Simulation summary

| Compound | Symmetry | Case | Method | Remark | Result |
|---|---|---|---|---|---|
| (110)-oriented orthorhombic MnFe₂Ni₃ surface | Amm2 | 7.4 Å film | GGA-PBEsol | - | DOS within ~0.2 eV of EF 1.200 states/eV per atom; spin polarisation near the Fermi level -29.14 %; maximum local spin moment 3.499 Bohr magnetons |
| Ni4Al | Imma | (100) surface, 7.6 Å film | GGA-PBEsol | - | DOS within ~0.2 eV of EF 1.331 states/eV per atom; spin polarisation near the Fermi level -29.83 %; maximum local spin moment 0.250 Bohr magnetons |
| (100)-oriented tetragonal BaMgPtGe₂ surface | I-4m2 | 6.6 Å film | GGA-PBEsol | - | DOS within ~0.2 eV of EF 0.581 states/eV per atom |
| monoclinic FeAs₄ | C2/m | - | GGA-PBEsol | - | DOS within ~0.2 eV of EF 0.086 states/eV per atom |
| (110)-oriented tetragonal HfZr₂Zn₃ surface | P4/mmm | 7.0 Å film | r²SCAN | - | DOS within ~0.2 eV of EF 0.988 states/eV per atom |
| rhombohedral SrAu₃ | R-3m | - | GGA-PBEsol | - | DOS within ~0.2 eV of EF 0.338 states/eV per atom; average vF 8.099 10⁵ m/s; GH 21.53 GPa; Young's modulus (Voigt–Reuss–Hill average) 57.82 GPa; elastic constant C11 136.8 GPa; elastic constant C12 76.72 GPa |
| (101)-oriented tetragonal TaIr₂ surface | I4₁/amd | 7.7 Å film | vdW-DF-cx | - | DOS within ~0.2 eV of EF 0.739 states/eV per atom |
| (100)-oriented orthorhombic La₂Ni₂Ga surface | Cmmm | 9.8 Å film | r²SCAN | - | DOS within ~0.2 eV of EF 0.739 states/eV per atom |
| Sr2RhGa | R3m | (11-20) surface, 10.7 Å film | HSE06 | - | DOS within ~0.2 eV of EF 0.577 states/eV per atom |
| Ba4Sr3Ca2 | C2/m | - | vdW-DF3-opt2 | - | DOS within ~0.2 eV of EF 1.446 states/eV per atom |
| Ta4WCr | P4/mmm | (110) surface, 4.5 Å film | HSE06 | doubtful | DOS within ~0.2 eV of EF 0.750 states/eV per atom |
| Ti4Nb3 | I4/mmm | (001) surface, 11.1 Å film | r²SCAN | - | DOS within ~0.2 eV of EF 1.633 states/eV per atom |
| (010)-oriented monoclinic W₂Mo₂Co surface | Cm | 4.7 Å film | GGA-PBEsol | - | DOS within ~0.2 eV of EF 1.278 states/eV per atom; spin polarisation near the Fermi level -13.03 %; maximum local spin moment 0.882 Bohr magnetons |
| Au₂InSn | - | (11-20)-oriented film, about 8 Å thick (on the ordered crystal's own axes), with Bi for the outermost In | MVS | - | DOS within ~0.2 eV of EF 0.401 states/eV per atom |
| trigonal YGaGe | P3m1 | - | r2SCAN+D3(BJ)-ATM | - | DOS within ~0.2 eV of EF 0.142 states/eV per atom |
| (101)-oriented tetragonal Zr₄CoPt surface | P4/mcc | 4.1 Å film | LDA | - | DOS within ~0.2 eV of EF 1.310 states/eV per atom |
| tetragonal CaMgY₂ | P4/mmm | - | GGA-PBEsol | - | DOS within ~0.2 eV of EF 1.120 states/eV per atom; average vF 1.878 10⁵ m/s; GH 21.10 GPa; Young's modulus (Voigt–Reuss–Hill average) 52.09 GPa; elastic constant C11 55.53 GPa; elastic constant C12 24.45 GPa |
| (100)-oriented monoclinic FeCo₃Ni₂ surface | C2/m | 10.4 Å film | HSE06 | doubtful: the run may have ended in a false, metastable or unconverged electronic or spin state | DOS within ~0.2 eV of EF 0.297 states/eV per atom; spin polarisation near the Fermi level -25.70 %; maximum local spin moment 3.140 Bohr magnetons |
| monoclinic Rb₄Hg₂O | C2/m | - | vdW-DF3-opt1 | - | DOS within ~0.2 eV of EF 0.381 states/eV per atom |
| Ti2Mo2Ru | I4/mmm | (110) surface, 6.5 Å film | WC | - | DOS within ~0.2 eV of EF 0.896 states/eV per atom |
| (010)-oriented orthorhombic PtSbSe surface | Pmn2₁ | 5.2 Å film | r²SCAN | doubtful | DOS within ~0.2 eV of EF 0.470 states/eV per atom |
| monoclinic Hf₂TiSe₄Te₂ | C2/m | 2D sheet, 2 layers | rVV10 | - | DOS within ~0.2 eV of EF 0.288 states/eV per atom |
| (11-20)-oriented hexagonal WMo₂CrN₄ surface | P-6m2 | 5.6 Å film | r²SCAN | doubtful | DOS within ~0.2 eV of EF 0.558 states/eV per atom |
| L10 CoNi | P4/mmm | (110) surface, 5.1 Å film | r2SCAN+SOC | - | DOS within ~0.2 eV of EF 0.911 states/eV per atom; maximum local spin moment 2.090 Bohr magnetons; largest magnitude of the atomic orbital moment μL 0.084 Bohr magnetons |
| (11-20)-oriented hexagonal Ti₄SnN₂O surface | P-6m2 | 7.6 Å film | HISS | - | DOS within ~0.2 eV of EF 0.365 states/eV per atom |
| (11-20)-oriented hexagonal Ru₂CoCu surface | P-6m2 | 5.2 Å film | HSEsol | - | DOS within ~0.2 eV of EF 0.425 states/eV per atom; spin polarisation near the Fermi level -11.81 %; maximum local spin moment 2.262 Bohr magnetons |
| TlCuF3 | I4/mcm | (100) surface, 11.9 Å film | LDA | - | DOS within ~0.2 eV of EF 0.253 states/eV per atom |
| (010)-oriented orthorhombic Ba₅RhAu₂ surface | Pbam | 13.4 Å film | HISS | - | DOS within ~0.2 eV of EF 0.711 states/eV per atom |
| (10-10)-oriented rhombohedral CaCu₂Si surface | R-3m | 7.1 Å film | GGA-PBEsol | - | DOS within ~0.2 eV of EF 0.317 states/eV per atom |
| Zr2Ge | I4/mcm | - | GGA-PBEsol | - | DOS within ~0.2 eV of EF 0.544 states/eV per atom; GH 89.96 GPa; Young's modulus (Voigt–Reuss–Hill average) 219.5 GPa; elastic constant C11 228.7 GPa; elastic constant C12 74.83 GPa; elastic constant C13 80.58 GPa |
| LaNi2BiSb | P4/nmm | (100) surface, 4.5 Å film | GGA-PBEsol | - | DOS within ~0.2 eV of EF 0.653 states/eV per atom |
| orthorhombic IrAl₃ | Cmcm | - | MS-B86bl | - | DOS within ~0.2 eV of EF 0.209 states/eV per atom |